First-principles data

| Compound | Symmetry | System | Theory | Remark | Result |
|---|---|---|---|---|---|
| C6Al2Cl10N2S4 | P-1 | at 1 GPa | BEEF-vdW | doubtful | electron effective mass 1.96 mₑ |
| Pb2Ge3O8 | C2/m | - | r²SCAN | - | density ρ 7.111 g/cm^3; mean NN distance 1.945 Å; a-axis length 12.94 Å; lattice constant b 5.833 Å; c-axis lattice parameter 4.986 Å; conventional unit cell angle β 109.3 degrees |
| NaSeO4 | P-1 | - | HSE | - | computed E_g 5.50 eV |
| IBr3 | P-1 | at 4 GPa | rev-vdW-DF2 | doubtful | electron effective mass 0.20 mₑ |
| In6AlGaP8 | Amm2 | - | r²SCAN | - | directionally averaged hole effective mass (harmonic mean) 0.212 mₑ |
| Zr5Sb4 | P63/mcm | (11-20) biaxial strain, ε = -2% | r²SCAN | - | out-of-plane strain normal to (11-20) 1.846 % |
| CaAgTeBr | R-3m | - | HSE06+D3 | - | computed direct band gap 2.593 eV; directionally averaged hole effective mass (harmonic mean) 0.519 mₑ |
| SrMgPd2Si2 | P-3m1 | - | PBEsol+DMFT | - | computed E_g 0.00 eV |
| anti-K2NiF4-type Ca4As2O | - | - | vdW-DF-cx | - | electron effective mass 0.26 mₑ |
| TiPt2Al | P4/mmm | (001) biaxial strain, ε = -2% | r²SCAN | - | frequency of the lowest Γ-point optical mode (negative values denote imaginary frequencies) 79.17 1/cm |
| TiMoMn4 | F-43m | (001) biaxial strain, ε = +1.6% | vdW-DF-cx | doubtful: the average over energy may be far from the value at the Fermi level itself, and can even change the other way | DOS within ~0.2 eV of E_F 1.611 states/eV per atom |
| CsCl-type NiTi | - | under 16 GPa | MS2 | - | DOS within ~0.2 eV of E_F 1.156 states/eV per atom; average electron speed at the Fermi level 3.879 10⁵ m/s |
| Pb4GeS2Se3 | R-3m | - | GGA-PBEsol | without LO-TO splitting | ω_max(Γ) 226 1/cm |
| SnVS2Se2 | P-3m1 | - | r2SCAN+rVV10 | - | DOS within ~0.2 eV of E_F 0.279 states/eV per atom; spin polarisation of the electronic states near the Fermi level 84.93 %; maximum spin magnetic moment on a single atom 1.374 μB; atomic orbital magnetic moment (most magnetic element) -0.032 μB |
| LiLa2AgO2S2 | P-4m2 | - | RPA@r2SCAN | - | formation energy -2.45 eV/atom |
| Li2MnTeO6 | R3 | parallel spin configuration | GAM | - | maximum spin magnetic moment on a single atom 2.995 μB |
| LaPdCuCd | R3m | lattice fixed to that of LaPdCuZn | WC | - | DOS within ~0.2 eV of E_F 0.587 states/eV per atom; average electron speed at the Fermi level 5.029 10⁵ m/s |
| VRuCo2 | P4/mmm | - | r²SCAN | without LO-TO splitting | ω_max(Γ) 248 1/cm |
| U4ReOsAl6 | P-3m1 | - | PBEsol+SOC | - | DOS within ~0.4 eV of E_F 1.747 states/eV per atom; maximum spin magnetic moment on a single atom 1.604 μB; maximum magnitude of the site-projected orbital moment 1.098 μB |
| CsCl-type RhIn | Pm-3m | +0.5% uniaxial strain along [111] | r²SCAN | - | DOS within ~0.2 eV of E_F 0.585 states/eV per atom; average electron speed at the Fermi level 3.914 10⁵ m/s; strain energy per atom 0.237 meV atom⁻¹; uniaxial stress σ (positive in tension) 1.036 GPa |
| MoTiSSe3 | Pm | - | PBEsol+DMFT | - | largest persistent d-electron local moment in the paramagnet 0.388 μB; maximum instantaneous local moment of a d shell 1.849 μB; quasiparticle mass enhancement 1.243 |
| Cu2GaAlS4 | C2 | - | r²SCAN | - | total energy with respect to the I-42m-ordered phase -11.68 meV atom⁻¹ |
| Ag3InAl2Se6 | I-4 | under 2 GPa | r²SCAN | - | a-axis length 5.990 Å; c-axis lattice parameter 33.27 Å; density ρ 5.376 g/cm^3; mean NN distance 2.455 Å; shortest bond length from In to its first coordination sphere 2.578 Å; longest In–neighbour distance in the first coordination sphere 2.579 Å |
| Y3Au4As4 | Immm | - | PET-OMat-S (machine-learned potential) | without LO-TO splitting | ω_max(Γ) 195 1/cm |
| C6H18Cr2N12 | R-3 | under 4 GPa | TASK | doubtful | electron effective mass 4.06 mₑ |
| MgIrZn2O6 | R3 | under 15 GPa | r²SCAN | doubtful | shortest bond length from Ir to its first coordination sphere 1.911 Å; longest Ir–neighbour distance in the first coordination sphere 1.923 Å |
| GdAgOSe | P4/nmm | - | SevenNet-0 (machine-learned potential) | - | frequency of the lowest Γ-point optical mode (negative values denote imaginary frequencies) 36.49 1/cm |
| Mn2Cd5Ga | Pbam | - | r2SCAN+rVV10 | - | V/N 18.5 Å3/atom |
| Fe5Ni6Si | C2/m | - | r²SCAN | - | DOS within ~0.4 eV of E_F 0.592 states/eV per atom; spin polarisation of the electronic states near the Fermi level -48.45 %; maximum spin magnetic moment on a single atom 2.997 μB |
| RbAgSiF6 | P312 | - | HSE | doubtful | directionally averaged hole effective mass (harmonic mean) 8.402 mₑ |
| Co2Ni2GeSi | P4/mmm | on the lattice of Ni2Pd2GeSi | TASK | - | DOS within ~0.4 eV of E_F 0.904 states/eV per atom; spin polarisation of the electronic states near the Fermi level -42.58 %; maximum spin magnetic moment on a single atom 1.126 μB |
| Sc3HfAg4 | P4/mmm | - | r2SCAN+SOC | - | V/N 19.8 Å3/atom |